compound	symmetry	method	result
Mn<sub>6</sub>Fe<sub>2</sub>Co	P2<sub>1</sub>/m, no. 11	r2SCAN	electrons per atom (filled shells, Mn 3d) 5.7; band centre from the Fermi level (filled shells, Mn 3d) -2.96 eV; electrons per atom (filled shells, Fe 3d) 6.7; band centre from the Fermi level (filled shells, Fe 3d) -2.64 eV; electrons per atom (filled shells, Co 3d) 7.9; band centre from the Fermi level (filled shells, Co 3d) -2.05 eV
Ca3MgAg3	C2/m	r2SCAN	electrons per atom (filled shells, Ag 4d) 9.9; band centre from the Fermi level (filled shells, Ag 4d) -5.16 eV
Ca<sub>3</sub>Ni<sub>7</sub>Zn<sub>2</sub>	R-3m, no. 166	r2SCAN	electrons per atom (filled shells, Ni 3d) 9.0; band centre from the Fermi level (filled shells, Ni 3d) -1.61 eV; electrons per atom (filled shells, Zn 3d) 10; band centre from the Fermi level (filled shells, Zn 3d) -7.45 eV
CeCu2Al5	Immm, #71	r2SCAN	electrons per atom (filled shells, Ce 5d) 2.3; band centre from the Fermi level (filled shells, Ce 5d) -2.51 eV; electrons per atom (filled shells, Ce 4f) 1.2; band centre from the Fermi level (filled shells, Ce 4f) -0.46 eV; electrons per atom (filled shells, Cu 3d) 9.7; band centre from the Fermi level (filled shells, Cu 3d) -4.34 eV
Sc6BiP4	Cmcm	r2SCAN	electrons per atom (filled shells, Sc 3d) 1.8; band centre from the Fermi level (filled shells, Sc 3d) -2.49 eV; electrons per atom (filled shells, Bi 6s) 1.7; band centre from the Fermi level (filled shells, Bi 6s) -11.26 eV; electrons per atom (filled shells, Bi 6p) 4.0; band centre from the Fermi level (filled shells, Bi 6p) -2.78 eV
ErV2Ga4	I4/mmm	r2SCAN	electrons per atom (filled shells, Ga 4p) 2.3; band centre from the Fermi level (filled shells, Ga 4p) -3.47 eV
ordered AuSb<sub>0.5</sub>As<sub>0.5</sub>	R-3m, no. 166	r2SCAN	electrons per atom (filled shells, As 4s) 1.9; band centre from the Fermi level (filled shells, As 4s) -10.97 eV; electrons per atom (filled shells, As 4p) 3.7; band centre from the Fermi level (filled shells, As 4p) -3.55 eV
Sr<sub>3</sub>CaNi	Pm-3m, no. 221	r2SCAN	electrons per atom (filled shells, Ni 3d) 9.2; band centre from the Fermi level (filled shells, Ni 3d) -1.30 eV
K<sub>2</sub>Ca<sub>4</sub>USi<sub>4</sub>O<sub>16</sub>	P-1, no. 2	r2SCAN	electrons per atom (filled shells, K 3p) 6.0; band centre from the valence band top (filled shells, K 3p) -12.11 eV; electrons per atom (filled shells, U 6d) 1.7; band centre from the valence band top (filled shells, U 6d) -3.45 eV; electrons per atom (filled shells, U 5f) 2.5; band centre from the valence band top (filled shells, U 5f) -1.96 eV
Cs<sub>2</sub>EuF<sub>6</sub>	P-3m1, no. 164	r2SCAN	electrons per atom (filled shells, Cs 5p) 5.9; band centre from the valence band top (filled shells, Cs 5p) -4.42 eV; electrons per atom (filled shells, Eu 5d) 1.1; band centre from the valence band top (filled shells, Eu 5d) -2.10 eV; electrons per atom (filled shells, Eu 4f) 5.9; band centre from the valence band top (filled shells, Eu 4f) -1.44 eV
Y<sub>2</sub>IrPtC	P4/mmm, no. 123	r2SCAN	electrons per atom (filled shells, Y 4d) 2.0; band centre from the Fermi level (filled shells, Y 4d) -2.97 eV; electrons per atom (filled shells, Ir 5d) 7.5; band centre from the Fermi level (filled shells, Ir 5d) -3.27 eV; electrons per atom (filled shells, Pt 5d) 9.1; band centre from the Fermi level (filled shells, Pt 5d) -2.82 eV
Li<sub>4</sub>Sr<sub>3</sub>Si<sub>2</sub>N<sub>6</sub>	C2/m, no. 12	r2SCAN	electrons per atom (filled shells, Si 3p) 1.1; band centre from the valence band top (filled shells, Si 3p) -3.90 eV; electrons per atom (filled shells, N 2p) 4.7; band centre from the valence band top (filled shells, N 2p) -2.22 eV
HfFeIr	Imma, no. 74	r2SCAN	electrons per atom (filled shells, Hf 5d) 3.1; band centre from the Fermi level (filled shells, Hf 5d) -2.84 eV; electrons per atom (filled shells, Fe 3d) 6.6; band centre from the Fermi level (filled shells, Fe 3d) -3.02 eV; electrons per atom (filled shells, Ir 5d) 7.9; band centre from the Fermi level (filled shells, Ir 5d) -3.60 eV
Ca<sub>3</sub>Si<sub>9</sub>B<sub>36</sub>C	R3m, no. 160	r2SCAN	electrons per atom (filled shells, Si 3p) 2.7; band centre from the valence band top (filled shells, Si 3p) -3.01 eV; electrons per atom (filled shells, B 2p) 2.4; electrons per atom (filled shells, C 2p) 3.5; band centre from the valence band top (filled shells, C 2p) -3.45 eV
CaLa<sub>2</sub>RhO<sub>6</sub>	P2<sub>1</sub>/c, no. 14	r2SCAN	electrons per atom (filled shells, O 2p) 4.9; band centre from the valence band top (filled shells, O 2p) -3.05 eV
Fe(SeO<sub>4</sub>)Cl	P4/nmm, no. 129	r2SCAN+U	electrons per atom (filled shells, O 2p) 4.9; band centre from the valence band top (filled shells, O 2p) -2.50 eV
BaNbRuAs<sub>2</sub>	I-4m2, no. 119	r2SCAN	electrons per atom (filled shells, Ba 5p) 6.0; band centre from the Fermi level (filled shells, Ba 5p) -14.38 eV; electrons per atom (filled shells, Nb 4d) 4.3; band centre from the Fermi level (filled shells, Nb 4d) -2.88 eV; electrons per atom (filled shells, Ru 4d) 7.4; band centre from the Fermi level (filled shells, Ru 4d) -2.53 eV
LaZrCu2	P4/mmm	r2SCAN	electrons per atom (filled shells, La 5d) 2.5; band centre from the Fermi level (filled shells, La 5d) -1.64 eV; electrons per atom (filled shells, La 4f) 0.2; band centre from the Fermi level (filled shells, La 4f) -1.32 eV; electrons per atom (filled shells, Zr 4d) 3.2; band centre from the Fermi level (filled shells, Zr 4d) -2.05 eV
ErMoO<sub>4</sub>F	P2<sub>1</sub>/c, no. 14	r2SCAN	electrons per atom (filled shells, Er 5d) 1.1; band centre from the valence band top (filled shells, Er 5d) -3.04 eV; electrons per atom (filled shells, Mo 4d) 3.4; band centre from the valence band top (filled shells, Mo 4d) -3.69 eV; electrons per atom (filled shells, O 2p) 4.7; band centre from the valence band top (filled shells, O 2p) -1.96 eV
K<sub>2</sub>SrCu(NO<sub>2</sub>)<sub>6</sub>	Fmmm, no. 69	r2SCAN+U	electrons per atom (filled shells, O 2p) 4.4; band centre from the valence band top (filled shells, O 2p) -4.59 eV
RuAsTe	P2<sub>1</sub>/c, no. 14	r2SCAN	electrons per atom (filled shells, Te 5s) 1.7; band centre from the valence band top (filled shells, Te 5s) -12.22 eV; electrons per atom (filled shells, Te 5p) 3.9; band centre from the valence band top (filled shells, Te 5p) -4.17 eV
LaRuSbO	P4/nmm	r2SCAN	electrons per atom (filled shells, La 5d) 1.4; band centre from the Fermi level (filled shells, La 5d) -4.18 eV; electrons per atom (filled shells, La 4f) 0.2; band centre from the Fermi level (filled shells, La 4f) -3.36 eV; electrons per atom (filled shells, Ru 4d) 7.6; band centre from the Fermi level (filled shells, Ru 4d) -1.94 eV
Ba5IrSb2	Pnma	r2SCAN+rVV10	electrons per atom (filled shells, Ba 5p) 6.0; band centre from the Fermi level (filled shells, Ba 5p) -14.06 eV; electrons per atom (filled shells, Ir 5d) 8.8; band centre from the Fermi level (filled shells, Ir 5d) -2.01 eV; electrons per atom (filled shells, Sb 5s) 1.8; band centre from the Fermi level (filled shells, Sb 5s) -8.55 eV
Mn<sub>4</sub>AuSiC<sub>2</sub>	P-6m2, no. 187	r2SCAN	electrons per atom (filled shells, C 2p) 3.4; band centre from the Fermi level (filled shells, C 2p) -5.31 eV